DFT-r2SCAN run on LiSc6RhBr12 in R-3, #148, (11-20) facet finished: CO adsorption energy with the functional used in this calculation = -0.58 eV, intramolecular bond distance in adsorbed CO = 1.126 Å
DFT-r2SCAN run on Ta4GaSn2C2 in P-6m2, #187 finished: atomic volume = 17.1 Å³/atom